Computed values

Compound; Space group; Functional; Mean atoms-in-molecules (AIM) basin volume for Cs [Å³]; Mean atoms-in-molecules (AIM) basin volume for Cu [Å³]; Mean atoms-in-molecules (AIM) basin volume for Ni [Å³]; Mean atoms-in-molecules (AIM) basin volume for F [Å³]
Cs2CuNi3F12; R-3m; r²SCAN+U; 35.9; 7.0; 7.9; 13.4